Cs2InSb (P21/m), +1% uniaxial strain along [010], other dimensions held by DFT-PBEsol (remark: doubtful: the gap is so narrow that the bands may be inverted) => electron effective mass 0.56 m_e